Calculated properties

With r²SCAN, we obtain for Sr3LuScO6 (R-3c) a bulk modulus B of 105 GPa. Calculations on K2BiNbO6 (Pmc21) with r²SCAN yield a bulk modulus B of 110 GPa. Calculations on Ca3Mg5F16 (C2/c) with r2SCAN+rVV10 yield a bulk modulus B of 96 GPa. With r2SCAN+rVV10, we obtain for Zn3WO6 (C2/c) a bulk modulus B of 145 GPa. With r2SCAN+rVV10, we obtain for Ir4Ge3Sb6Se3 (R-3) a bulk modulus B of 104 GPa. With r²SCAN, we obtain for LaY2N3 (P4/nmm) a bulk modulus B of 126 GPa. With r2SCAN+rVV10, we obtain for Nb16Sn5C12 (P-6m2) a bulk modulus B of 207 GPa. Calculations on MnFe6Si (Pm-3) with r²SCAN yield a bulk modulus B of 148 GPa.